Calculated properties

Cs2CdGeCl6 [Fm-3m] / PET-MAD-S 1.6 (machine-learned potential) (remark: without LO-TO splitting) / highest zone-center phonon 266 cm⁻¹
rhombohedral F6 Fe1 Ge1 [R-3] / DFT-r2SCAN / volume 12.1 Å³ per atom
tetragonal Al2 Bi1 La1 O6 [I4mm] / r²SCAN+D3(BJ)-ATM / mean electronic relative permittivity 5.071 / long-wavelength refractive index (mean over directions) 2.252 / birefringence (extraordinary less ordinary index) -0.100
monoclinic Ba1 Nb1 O6 Sb1 [Cm] / r²SCAN+D3(BJ) (remark: doubtful) / electron effective mass 3.32 electron masses
MgNbRuIr [F-43m] / PET-OMAD-S (machine-learned potential) / longitudinal speed of sound in a polycrystal 5.566 km/s / transverse speed of sound in a polycrystal 3.061 km/s / elastic Debye temperature 412.1 K
tetragonal As1 In1 [P4/nmm] / DFT (LDA) / mean Fermi velocity 4.520 10⁵ m/s
Sr2TaNO3 [Cmcm], -1.2% biaxial strain in the (010) plane / DFT-PBEsol / lowest optical phonon at the zone centre (negative if imaginary) -75.77 cm⁻¹
orthorhombic Ba1 Cd1 F6 Sr1 [Imm2] / DFT-r2SCAN / volume 16.2 Å³ per atom
trigonal Cd1 I6 Pb2 [P-31m] / r²SCAN+D3(BJ) (remark: without LO-TO splitting) / highest zone-center phonon 120 cm⁻¹
Sc2RuAgC [P4/mmm] / HISS / density of states within about 0.2 eV of the Fermi level 0.426 states/eV per atom
trigonal Hg2 Mg1 S1 Te2 [P3m1] / DFT-r2SCAN (remark: without LO-TO splitting) / highest zone-center phonon 250 cm⁻¹
tetragonal Al2 Co3 Mg1 [P4/mmm] / DFT-PBEsol / elastic constant C33 244.3 GPa / elastic constant C44 126.8 GPa / Drude plasma energy (mean over directions) 4.228 eV / Drude plasma energy (in the basal plane) 4.410 eV / Drude plasma energy (along c) 3.839 eV / resistivity times mean free path, ρλ (mean over directions) 14.13 10⁻¹⁶ Ω m²
CsBe4P3 [P4/mmm], +2% uniaxial strain along [100] / GAM / energy relative to the unstrained cell 2.888 meV/atom / uniaxial stress, positive in tension 2.752 GPa
monoclinic Al4 Lu1 S8 Sc1 [C2/m] / DFT-PBEsol / volume 19.3 Å³ per atom
trigonal Co1 O2 Se2 Sr2 Zn1 [P3m1], -1% uniaxial strain along [11-20] / LDA+U (remark: not the ground state) / magnetic moment 0.38 μB per atom
trigonal Nb1 Se6 Sn1 Ta1 [P3m1] / rVV10 / bulk modulus 40 GPa
monoclinic Mg4 Nb1 O2 S3 [Cm] / DFT-PBEsol / calculated band gap 0.00 eV
hexagonal Ge1 Sc2 Te1 [P63/mmc], +3.6% uniaxial strain along [11-20], other dimensions held / DFT-r2SCAN / lowest optical phonon at the zone centre (negative if imaginary) 72.08 cm⁻¹
rhombohedral Mg1 Se1 Te3 Zn3 [R3m] / WC (remark: doubtful: it includes the strain energy of another functional's geometry) / formation energy -0.58 eV per atom
tetragonal Al1 Fe2 Ge1 [P4/mmm] / DFT-r2SCAN / magnetic moment 0.08 μB per atom
MgZnIn2F6 [Fm-3m] / DFT-PBEsol / lowest optical phonon at the zone centre (negative if imaginary) 46.27 cm⁻¹ / mean electronic relative permittivity 3.896 / long-wavelength refractive index (mean over directions) 1.974 / birefringence (extraordinary less ordinary index) 0.000
tetragonal La2 O1 Y2 [P4/mmm] / DFT-r2SCAN / formation energy -1.17 eV per atom
hexagonal F1 Lu1 Se1 [P63/mmc] / DD-r²SCANH / calculated band gap 3.30 eV
trigonal S3 Sc2 Y1 [P-3m1] / PET-OMat-S (machine-learned potential) / elastic constant C44 68.47 GPa / Poisson's ratio (Hill average) 0.325 / longitudinal speed of sound in a polycrystal 6.035 km/s / transverse speed of sound in a polycrystal 3.073 km/s / elastic Debye temperature 384.9 K